formula  space group  system  method  remark  result
interstitial H in amorphous In-Si-Zn oxide (In:Si:Zn = 3:1:2)  -  145-atom sample no. 2  HSE06 (relaxed in HSE06) + transition-state theory with r2SCAN prefactors  a learned potential made the glass; the activation energy is too high, to judge by measurements on In-Ga-Zn oxides  log10 of the defect diffusivity in cm²/s, charge +1, 100 °C -19.2; log10 of the defect diffusivity in cm²/s, charge +1, 200 °C -15.5; log10 of the defect diffusivity in cm²/s, charge +1, 300 °C -13.1; log10 of the defect diffusivity in cm²/s, charge +1, 400 °C -11.4
H_O (one H on an O site) in amorphous Ga-Sn-Zn oxide with Ga:Sn:Zn = 1:2:4  -  site average  DD-PBE0  a learned potential made the glass; not checked against measurements  lowest saddle-point energy relative to the metal-bound H state for a single hop to a hydroxyl, q = +1 1.44 eV; lowest barrier for a single H hop between metal atoms, charge state +1 1.56 eV
amorphous GaZnO_x (Ga/Zn = 5/1)  -  O atom (bonded to 3 Ga; 3.28 Å from the defect) at interstitial H (charge +1; as a hydroxyl; nearest metals Ga at 2.3 Å, Zn at 2.3 Å, Ga at 2.7 Å, Ga at 3.0 Å and Ga at 3.6 Å)  DFT-r2SCAN  such values missed their lab check; a learned potential made the glass  ¹⁷O NMR quadrupolar coupling parameter C_Q 5.43 MHz; η (EFG) 0.21
interstitial C near the interface of SiO2 on 4H-SiC(11-20)  -  6.3 Å into the 4H-SiC from interface 2, bonded to 1 C + 2 Si at charge +2, bonded to 1 C + 3 Si at charge -2  DFT-HSE06  one site in one model  net spin magnetic moment in charge state -2 0.00 μ_B; C–C bond length, the shortest bond of the C atom, in charge state -2 1.467 Å; IAO-based partial atomic charge on C at total charge -2 -0.98 e
cubic Sc2O3  Ia-3  Al_Sc-N_O, charge +4, C1 symmetry, local vibrational mode: the 2nd highest of 6 found about its light atoms, an asymmetric O-N-O stretch  DFT-r2SCAN  its lab check passed, but had no case like this  harmonic vibrational wavenumber 1067 1/cm; localised-mode wavenumber in the harmonic approximation for ¹⁵N rather than ¹⁴N on the defect's N site 1046 1/cm
an Al vacancy near the interface of SiO2 on the polar faces of Al0.25Ga0.75N  -  5.8 Å into the Al0.25Ga0.75N from interface 1, the metal face, (0001), of Al0.25Ga0.75N against SiO2, at a site bonded to 4 N  DFT-r2SCAN  one site in one model; the same calculation in HSE06 missed its lab check  ε(0/-1) − E_VBM, Al0.25Ga0.75N 1.09 eV
hexagonal BN  -  Be_B-Si_B, at the measured lattice, charge -1, spin 1/2, about C1 symmetry, nucleus: Si with 3 N at 1.66 to 1.70 Å, part of the defect and with the most spin  DD-PBE0 on HSE06 geometries  this charge is never the stable one; the isotropic part lacks core polarization  ²⁹Si isotropic hf coupling (Axx + Ayy + Azz)/3 -688 MHz; anisotropic ²⁹Si hyperfine constant b (A∥ = a + 2b) -58.1 MHz
the gas-phase protolysis IrCl3 + (CH3)3CNH2 → Ir((CH3)3CNH)Cl2 + HCl  -  -  r2SCAN-D4//ωB97X-D3(BJ)  the same calculation in ωB97M-V missed its lab check on transition metals' reaction enthalpies; strong spin-orbit coupling is left out  enthalpy change of the reaction at 298 K -44.2 kJ/mol
ordered AlSb0.75As0.25  P-43m  point defect Co_Al, ordered phase of the alloy, optimal growth conditions for incorporation, chemical potentials of -0.6 eV (Co) and -0.47 eV (Al) relative to their elemental references  r2SCAN+rVV10 with HSE06 band edges  the defect may not keep this charge in a larger cell; not checked against measurements  charge-state +2 formation energy (EF at the VB maximum) 3.07 eV
fluorinated bixbyite In2O3(111) surface (3.4 bridging F/nm²)  -  C atom (in C5H7O2; bonded to H and 2 C) of reacted acetylacetone (enol) (split into C5H7O2 (on In) and H (on O)), adsorbed at a surface density of 0.56 × 10¹⁴ per cm²  r2SCAN+rVV10  other products may be lower  d_C-H 1.08 Å; shortest C–C bond length 1.39 Å; largest bond length d(C–C) 1.40 Å; z coordinate relative to the highest non-hydrogen atom of the slab without adsorbate 2.1 Å
F-transfer step from adsorbed CF2C(O)CC(CF3)O to the Rh(100) surface, CF2C(O)CC(CF3)O* → CF3C(O)CC(CF)O* + F*  -  -  RPBE//rev-vdW-DF2  not checked against measurements  reaction energy for separately adsorbed reactants and products -0.77 eV
B4C  Cm  interstitial Mn  DFT-r2SCAN  a lower state may be missing  unpaired-electron count n_unp at a net charge of +2 5; unpaired-electron count n_unp at a net charge of +1 4; unpaired-electron count n_unp at a net charge of 0 3; unpaired-electron count n_unp at a net charge of -1 2; unpaired-electron count n_unp at a net charge of -2 1; μ_Mn in the PAW sphere at defect charge state q = +2 3.62 μ_B
amorphous 2:1:3 indium-gallium-zinc oxide  -  In atom (bonded to 6 O; to 5 O without the defect; 3.84 Å from the defect) at an O vacancy holding two H (charge +2; as one H on metal and a hydroxyl; the missing O was bonded to 2 In and 2 Zn; nearest metals In at 2.1 Å, In at 2.2 Å, Zn at 2.6 Å, Zn at 3.1 Å and Zn at 3.2 Å)  LAK on r2SCAN geometries  such values missed their lab check, which had only other elements; a learned potential made the glass  indium-115 quadrupolar coupling C_Q 89 MHz
Co in place of Ti at the (101) twin boundary in C54-phase TiSi2  -  2.49 solute atoms per nm², axes named a < b < c  PBEsol + Landauer transport  the same calculation in r2SCAN missed its lab check on pure metals' clean boundaries; may not be converged  excess specific resistance relative to the clean boundary 1.56 fΩ m²; RA product 2.53 fΩ m²; average reflection probability R 61.9 %; Landauer conductance per unit cross-sectional area 0.2447 ×10¹⁵ S/m²
unfunctionalized AlN(10-10)  -  ordered monolayer of the carboxylic acid C19H38O2 (R-COOH → RCOO* + H*, R = octadecyl, H* on a surface anion), 2.59 molecules/nm², 2 per cell  BEEF-vdW on rev-vdW-DF2 geometries  this kind of calculation missed its lab check; such changes were mostly too negative  work function shift relative to the uncoated surface, from the vacuum potential step in the absence of band bending -1.35 eV
clean Al(111)  -  band of the symmetric Si-C stretch of CH3 bonded to Si (one mode per cell) at the reacting site before the step SiMe3* → SiMe2* + Me* (earlier: SiMe3(NMe2) dissociates at its bond to NMe2), cell area 1.1 nm²  rev-vdW-DF2  such values missed their lab check in r2SCAN+rVV10  ω_harm 596 1/cm
reaction MoCp2Cl2* → MoCpCl2* + (Cp)* on Mo(110) precovered with 9.1 NH per nm²  -  surface cell area 1.75 nm²  rev-vdW-DF2  this method missed its lab check on clean surfaces' barriers; the layer has a lower arrangement that the search missed; the layer rearranges into a higher form than its reference, and a lower one may exist; any barrier to entering the layer is left out; only an estimate, as no saddle converged  TS energy vs. gas-phase reactant -0.80 eV
Al-site Cl at the [1-10] symmetric tilt Σ3 (112) grain boundary in CsCl-type IrAl  -  one impurity atom per 0.88 nm²  DFT-PBEsol  not checked against measurements  ΔE_seg for the lowest-energy segregation site, bulk IrAl substitutional reference (negative = attractive) -0.77 eV
an O vacancy near the interface of ZrO2/SiO2 on Si(001)  -  2.3 Å into the amorphous SiO2 from interface 3, the second interface of SiO2 with ZrO2, at a site bonded to 2 Si  DFT-HSE06  one site in one model; includes a wider rearrangement of the stack; not converged with the cell's size; this method missed its lab check  effective Hubbard correlation energy U of the defect at charge +1 -1.95 eV
gaseous AsCl2  -  name: arsenic dichloride  binary-encounter-Bethe (BEB) theory on G0W0 levels//ωB97X-D3(BJ)  not checked against measurements  electron-impact ionisation rate coefficient for Maxwellian electrons at kT = 2 eV 3.2e-16 m³/s; electron-impact ionisation rate coefficient for Maxwellian electrons at kT = 3 eV 2.6e-15 m³/s; electron-impact ionisation rate coefficient for Maxwellian electrons at kT = 5 eV 1.7e-14 m³/s; electron-impact ionisation rate coefficient for Maxwellian electrons at kT = 10 eV 8.3e-14 m³/s
cubic ZnS  -  point defect H_i, M_tot = 1 μ_B at q = 0, M_tot = 0 μ_B at q = -1  r2SCAN + one-dimensional multiphonon theory with HSE06 coupling  one charge is never the lowest (negative U); from an extrapolated curve; other routes probably dominate; such values missed their lab check badly, and real capture can be far faster  hole capture cross section by direct multiphonon emission at 300 K for the defect in charge state -1 4.6e-16 cm²
the aqueous oxidation of the Si-H bond of Si(SiH3)(NH2)(OH)-H (a cluster model of silicon with nitrogen) by HO2⁻  -  3 further explicit waters, etchant at 1 mol/L, multistep oxidation  DLPNO-CCSD(T)/CBS//B3LYP-D4 plus ωB97M-V/SMD solvation  this method missed its lab check; probably overstates the barrier, as another protonated group would leave first; B3LYP-D4 and ωB97M-V disagree, so the saddle may be misplaced  activation free energy at 25 °C (largest rise from the reactants or any earlier minimum, on or off the pathway) 46.5 kJ/mol; log10 of the per-bond transition state theory rate in s⁻¹ at 25 °C in 1 M etchant 4.6
pristine CoSi2(111) slab with Si-Co-Si trilayer termination after S adsorption at 12.8 per nm²  -  1.10 nm² surface cell  r2SCAN+rVV10  a rebuilt layer, which a real surface needn't reach; from a provisional projection  pre-modification mean ICOHP of the back bonds to Si that survive, at surface Co that becomes bonded to 2 added S -1.96 eV; ICOHP_avg,after of retained Co–Si back bonds for surface Co coordinated by 2 added S -1.85 eV
amorphous In-Ga oxide (In:Ga = 1:2)  -  Ga atom (bonded to 4 O; 3.84 Å from the defect) at an O vacancy with one H 3.4 Å away (charge +1; as H on metal; the missing O was bonded to 1 In and 3 Ga; the metals nearest to the vacant site are Ga at 1.8 Å, Ga at 2.0 Å, Ga at 2.2 Å, In at 2.7 Å and Ga at 3.3 Å)  LAK on r2SCAN geometries  such values missed their lab check; a learned potential made the glass  ⁷¹Ga QCC (C_Q) 20.2 MHz
alpha-cristobalite SiO2 (101) surface carrying 4.9 × 10¹⁴ single silanols/cm²  -  band of the C-H stretch of CH3 bonded to N (the higher in wavenumber of 2 such; 4 modes per cell) at the reacting site after the step O-SiMe3* + Sn(NMe2)4 → O-Sn(NMe2)3* + SiMe3(NMe2) (earlier: SiMe3(NMe2) binds at O-H and loses NMe2 as HNMe2), cell area 1.6 nm²  DFT-PBEsol  such values missed their lab check in r2SCAN+rVV10; the product may have lower forms  intensity-weighted average harmonic wavenumber 2933 1/cm
Si(100)-(2×1), with one Cl on each dimer atom  -  etch step (*Si)2(*SiCl)SiCl + H2O(g) → (*Si)2SiCl(OH) + *SiHCl (H2O breaking the Si-Si dimer bond), 1.18 nm² cell  HSE06-D3(BJ)//r2SCAN+rVV10 with a ωB97M-V cluster correction  not checked against measurements  E_ads = E(surface + reactant) − E(surface) − E(reactant) -0.33 eV
a free-standing (112) film of 16 cation layers cut from tetragonal (P42/nmc) ZrO2  -  indexed on a 3.6 × 3.6 × 5.2 Å cell, bare  one-shot HSE06 on r2SCAN+rVV10 orbitals and geometries  not checked against measurements; it may have no barrier to the lower form; only metastable  E_surf (mean of both faces) 1.53 J/m²; E_rel (reference: bulk monoclinic P21/c) 318.0 meV per cation
the reaction SiH2Cl2* → SiHCl2* + H* on Si-terminated PtSi(011) (axes b < a < c) precovered with 3.8 CH2CHCH2 per nm²  -  1.58 nm² cell  RPBE//rev-vdW-DF2  not checked against measurements  reaction energy for separately adsorbed reactants and products -0.59 eV
aqueous half-reaction [Cu(C2H3O2)3(H2O)2]⁻ + e⁻ ⇌ [Cu(C2H3O2)3]²⁻ + 2 H2O  -  ligand, in any protonation state: acetate  PBE0-D3(BJ)/SMD//B3LYP-D4 with no outer waters and a literature proton hydration energy  the same calculation in ωB97M-V/SMD missed its lab check; the method's mean absolute error on like measurements is 0.38 V  standard reduction potential vs. SHE -0.37 V
gaseous SeMe(NHtBu)  -  name: (tert-butylamido)(methyl)selenium  ωB97X-D3(BJ)  -  Hirshfeld atomic charge of Se 0.05 e; Hirshfeld charge of the methyl ligand 0.01 e; q_Hirshfeld(NHC(CH3)3) -0.06 e
4H-SiC  P63mc  Al on Si's site next to F on C's site, 4H polytype, charge +2, on the C site with 4 Si at 1.89 Å and the Si site with 4 C at 1.89 to 1.90 Å  DFT-r2SCAN  -  QTAIM charge of a single Si atom 3.8 Å away from the defect centre 2.73 e; QTAIM charge of a single Si atom 3.9 Å away from the defect centre 2.72 e; QTAIM charge of a single C atom 3.9 Å away from the defect centre -2.72 e; average Bader charge of 2 C atoms 4.0 Å from the defect center -2.73 e
Ru(acac)2(CO)2 adsorbed on Ru(10-15) precovered with 8.9 H per nm²  -  1.69 nm² cell, acac: acetylacetonate  rev-vdW-DF2  this method missed its lab check on clean surfaces  adsorption energy (negative values indicate binding) -2.57 eV